Simulation summary

Crystal & Symmetry & Theory & Density of states N(E) averaged over approximately E$_F$ ± 0.2 eV [states/eV per atom] & Mean Fermi velocity ⟨v$_F$⟩ [10⁵ m/s] & Intraband plasma frequency ω$_p$ (isotropic average) [eV] & Drude plasma frequency for light polarized in the basal plane [eV] & ħω_p,c [eV] & Direction-averaged resistivity scaling figure of merit (ρ$_{0λ}$) [10⁻¹⁶ Ω m²] \\
\hline
BaPPt & P-6m2 & DFT (r2SCAN) & 0.542 & 5.154 & 4.599 & 5.576 & 1.129 & 17.34 \\